Calculated properties

We ran HISS on Sr at the Ca position in orthorhombic calcium metagermanate perovskite (1 in 8) and found that its calculated largest energy gap near the Fermi level is 4.854 eV and its calculated HOMO-LUMO energy gap ΔE_HL is 4.854 eV.
We ran HSE on a neutral Cd interstitial in Cd6S5Se (space group Pmmm) (24-atom cell) and found that its calculated largest energy gap near the Fermi level is 0.738 eV and its calculated HOMO-LUMO energy gap ΔE_HL is 0.000 eV.
When a neutral Al vacancy in ordered Sc0.5Al0.5N (space group Pmc2_1) (32-atom cell) is calculated with HSE, the calculated largest energy gap near the Fermi level is 1.413 eV, the calculated HOMO-LUMO energy gap ΔE_HL is 1.407 eV, the net spin magnetic moment per cell is 1 μ_B and the maximum local spin moment is 0.279 μ_B.
When Hg substituting for Ga in GaAl3PAs3 (space group Pmm2) (1 in 4) is calculated with HSE, the calculated largest energy gap near the Fermi level is 1.822 eV and the calculated HOMO-LUMO energy gap ΔE_HL is 0.000 eV.
We ran HISS on a neutral native Se interstitial in ordered Sn0.2Ge0.8S0.2Se0.8 (space group Cm) (30-atom cell) and found that its calculated largest energy gap near the Fermi level is 0.484 eV and its calculated HOMO-LUMO energy gap ΔE_HL is 0.484 eV.
When a neutral O vacancy (site 1 of 2) in Tl2Cr2PbO8 (space group R-3m) (26-atom cell) is calculated with LDA (remark: doubtful), the calculated largest energy gap near the Fermi level is 1.261 eV.
When MgHgZn4S6 (space group P3m1) is calculated with HSE, the calculated largest energy gap near the Fermi level is 2.061 eV and the calculated HOMO-LUMO energy gap ΔE_HL is 2.061 eV.
When W at the Mo position (site 3 of 3) in a sheet of TaMo3ReS10 (1 in 6) is calculated with HISS, the calculated largest energy gap near the Fermi level is 1.243 eV and the calculated HOMO-LUMO energy gap ΔE_HL is 1.243 eV.
We ran TM on a neutral Te vacancy (site 1 of 3) in Ca4MgTe5 (space group R-3m) (30-atom cell) and found that its calculated largest energy gap near the Fermi level is 1.080 eV and its calculated HOMO-LUMO energy gap ΔE_HL is 0.496 eV.
We ran PBE0 on Hf16AgAu15In16 (space group I-43m) and found that its calculated largest energy gap near the Fermi level is 1.203 eV and its calculated HOMO-LUMO energy gap ΔE_HL is 1.203 eV.
When ordered Hf0.8Zr0.2S2 (space group P-3m1) is calculated with rVV10, the calculated largest energy gap near the Fermi level is 0.861 eV and the calculated HOMO-LUMO energy gap ΔE_HL is 0.861 eV.
When Hg2Zn4S3Se3 (space group P1) is calculated with optB88-vdW, the calculated largest energy gap near the Fermi level is 0.414 eV and the calculated HOMO-LUMO energy gap ΔE_HL is 0.414 eV.